DFT results

Within r2SCAN+rVV10, CrTaTe4 in C2/m is found to have a mean Bader basin volume (Cr) of 11.9 Å³, a mean Bader basin volume (Ta) of 15.6 Å³ and a mean Bader basin volume (Te) of 34.7 Å³. Within r2SCAN, Cu7AgAu4 in C2/m is found to have a mean Bader basin volume (Cu) of 11.5 Å³, a mean Bader basin volume (Ag) of 16.4 Å³ and a mean Bader basin volume (Au) of 19.2 Å³. Within r2SCAN, AlGaNi in Pnma, orthorhombic is found to have a mean Bader basin volume (Ni) of 17.9 Å³, a mean Bader basin volume (Ga) of 17.6 Å³ and a mean Bader basin volume (Al) of 8.4 Å³. Within r2SCAN, Ca3AlN in Pm-3m is found to have a mean Bader basin volume (Ca) of 15.1 Å³, a mean Bader basin volume (Al) of 51.2 Å³ and a mean Bader basin volume (N) of 20.9 Å³. AlRhSc in Imma, orthorhombic was studied in r2SCAN, where its mean Bader basin volume (Sc) equals 11.5 Å³, its mean Bader basin volume (Rh) equals 26.9 Å³ and its mean Bader basin volume (Al) equals 11.2 Å³. Within r2SCAN, RhRu₅Ta₂ in Pbam, orthorhombic is found to have a mean Bader basin volume (Ta) of 12.2 Å³, a mean Bader basin volume (Ru) of 15.2 Å³ and a mean Bader basin volume (Rh) of 15.4 Å³. Within r2SCAN+rVV10, C₁₅H₁₈ClNO₄S in P2₁, monoclinic is found to have a mean Bader basin volume (C) of 8.7 Å³, a mean Bader basin volume (H) of 6.6 Å³, a mean Bader basin volume (O) of 16.2 Å³, a mean Bader basin volume (N) of 10.0 Å³, a mean Bader basin volume (S) of 26.7 Å³ and a mean Bader basin volume (Cl) of 31.9 Å³. Within r2SCAN, AlNi₆Si in P4/mmm, tetragonal is found to have a mean Bader basin volume (Ni) of 11.6 Å³, a mean Bader basin volume (Al) of 5.1 Å³ and a mean Bader basin volume (Si) of 10.8 Å³. Within r2SCAN, CaZrO3 in Pbam is found to have a mean Bader basin volume (Ca) of 12.3 Å³, a mean Bader basin volume (Zr) of 9.9 Å³ and a mean Bader basin volume (O) of 14.4 Å³. Within r2SCAN+U, V₁₀Mg₉O₂₄ in P1̄, triclinic is found to have a mean Bader basin volume (Mg) of 5.0 Å³, a mean Bader basin volume (V) of 7.9 Å³ and a mean Bader basin volume (O) of 13.8 Å³. Within r2SCAN, CsMgGaF6 in Imma is found to have a mean Bader basin volume (Cs) of 36.7 Å³, a mean Bader basin volume (Mg) of 4.4 Å³, a mean Bader basin volume (Ga) of 6.4 Å³ and a mean Bader basin volume (F) of 14.5 Å³. LaF₃ (lanthanum fluoride) in P6₃/mmc, hexagonal was studied in r2SCAN, where its mean Bader basin volume (La) equals 16.9 Å³ and its mean Bader basin volume (F) equals 12.7 Å³. Within r2SCAN, Ba₂UO₁₀P₂ in C2/m, monoclinic is found to have a mean Bader basin volume (Ba) of 24.9 Å³, a mean Bader basin volume (U) of 14.9 Å³, a mean Bader basin volume (P) of 2.9 Å³ and a mean Bader basin volume (O) of 16.4 Å³. C₆H₇ClO₃ in Pnma, orthorhombic was studied in r2SCAN+rVV10, where its mean Bader basin volume (C) equals 9.2 Å³, its mean Bader basin volume (H) equals 4.9 Å³, its mean Bader basin volume (O) equals 15.3 Å³ and its mean Bader basin volume (Cl) equals 33.4 Å³. Within r2SCAN, IrZr₂Si in P2₁/m, monoclinic is found to have a mean Bader basin volume (Zr) of 14.3 Å³, a mean Bader basin volume (Ir) of 26.0 Å³ and a mean Bader basin volume (Si) of 20.4 Å³. Al₃Ir₂Y in P6/mmm, hexagonal was studied in r2SCAN, where its mean Bader basin volume (Y) equals 15.9 Å³, its mean Bader basin volume (Ir) equals 31.2 Å³ and its mean Bader basin volume (Al) equals 8.0 Å³.